1. wurtzite GaN (P63mc), Ni on Ga's site, net spin 3 μB at charge 0 and 2 μB at charge -1: HSE06 hybrid DFT (remark: such values missed their lab check) relaxation energy in charge state 0, from the equilibrium geometry of charge state -1 0.54 eV, dimensionless Huang–Rhys coupling constant S for the defect relaxing in charge state 0 from its charge -1 geometry 8.6, ħΩ (charge 0, 0/-1 configuration coordinate) 56 meV, relaxation energy in charge state -1, from the equilibrium geometry of charge state 0 0.55 eV, dimensionless Huang–Rhys coupling constant S for the defect relaxing in charge state -1 from its charge 0 geometry 9.0, ħΩ (charge -1, 0/-1 configuration coordinate) 55 meV